Simulation summary

[DFT-PBEsol] Cs3F2Br [P-3m1], -1.5% biaxial strain in the (10-10) plane (remark: without LO-TO splitting): ω_max(Γ) = 198 cm^-1